First-principles data

Task: estimate the r2SCAN+rVV10 result for TlAuTc2O8 (C2/m).
Answer: Tc–O nearest-neighbor distance 1.70 angstrom, Au–O nearest-neighbor distance 2.24 angstrom and Tl–O nearest-neighbor distance 2.73 angstrom

Q: What does r2SCAN+U give for Ba3Np2VO9 (Cc)?
A: The V–O nearest-neighbor distance is 1.98 angstrom, the Np–O nearest-neighbor distance is 2.10 angstrom and the Ba–O nearest-neighbor distance is 2.78 angstrom.

Task: estimate the DFT (r2SCAN) result for Nb2GaC (R-3m).
Answer: Nb–C nearest-neighbor distance 2.18 angstrom and Nb–Ga nearest-neighbor distance 2.86 angstrom

Q: What does DFT (r2SCAN) give for Ba3Pb2SbO9 (P-1, #2)?
A: The Sb–O nearest-neighbor distance is 2.00 angstrom, the Pb–O nearest-neighbor distance is 2.14 angstrom and the Ba–O nearest-neighbor distance is 2.76 angstrom.

Q: What does DFT (r2SCAN) give for Ca2CmO4 (Pbam)?
A: The Cm–O nearest-neighbor distance is 2.12 angstrom and the Ca–O nearest-neighbor distance is 2.27 angstrom.

Task: estimate the r2SCAN+rVV10 result for Nd7S6Cl9 (P2/c).
Answer: Nd–S nearest-neighbor distance 2.74 angstrom and Nd–Cl nearest-neighbor distance 2.75 angstrom

Q: What does DFT (r2SCAN) give for Mg3Pd12Au (P4/mmm, #123)?
A: The Mg–Pd nearest-neighbor distance is 2.77 angstrom, the shortest Pd–Pd distance is 2.77 angstrom and the Pd–Au nearest-neighbor distance is 2.78 angstrom.

Task: estimate the DFT (r2SCAN) result for K2BO3 (P63/mmc, #194).
Answer: B–O nearest-neighbor distance 1.36 angstrom and K–O nearest-neighbor distance 2.67 angstrom

Task: estimate the DFT (r2SCAN) result for Hf3Rh4Zn (R-3m, #166).
Answer: Hf–Rh nearest-neighbor distance 2.70 angstrom and Rh–Zn nearest-neighbor distance 2.79 angstrom

Task: estimate the r2SCAN+rVV10 result for C14H18N4O12Zn (P-1, #2).
Answer: H–O nearest-neighbor distance 0.97 angstrom, H–C nearest-neighbor distance 1.08 angstrom, C–O nearest-neighbor distance 1.22 angstrom, shortest N–N distance 1.32 angstrom, N–C nearest-neighbor distance 1.33 angstrom and N–Zn nearest-neighbor distance 2.08 angstrom

Q: What does DFT (r2SCAN) give for Ba2HIO6 (Cm, #8)?
A: The H–O nearest-neighbor distance is 0.97 angstrom, the I–O nearest-neighbor distance is 1.83 angstrom and the Ba–O nearest-neighbor distance is 2.75 angstrom.

Task: estimate the DFT (r2SCAN) result for CaFe2Al (Pmma, #51).
Answer: shortest Fe–Fe distance 2.45 angstrom, Fe–Al nearest-neighbor distance 2.53 angstrom and Ca–Fe nearest-neighbor distance 2.94 angstrom